With r2SCAN, we obtain for a Zn atom (neighbours O at 1.95, 2.03 and 2.09 Å; H at 1.53 Å; nearest metal Zn at 2.96 Å; 1.53 Å from the defect) at an O vacancy holding one H (charge -1; as H on metal; the missing O was bonded to 2 In and 1 Zn; nearest metals In at 1.6 Å, In at 1.8 Å, Zn at 2.2 Å, Zn at 2.6 Å and In at 3.4 Å) in amorphous InGaZnO₄ with a low mass density of 5.24 g cm⁻³ (remark: not checked against measurements; a learned potential made the glass; metals trap two of the electrons, and in HSE06 such forms are almost never as stable as charge +1; without the cell's charged background, about 0.2 eV higher per unit of positive charge; with the core hole its sign may differ) a Zn 1s BE shift (initial state only) vs. mean Zn BE of the defect-free film of 0.53 eV and a Zn 1s binding energy shift without final-state effects, relative to the same atom in the absence of the defect of 0.98 eV.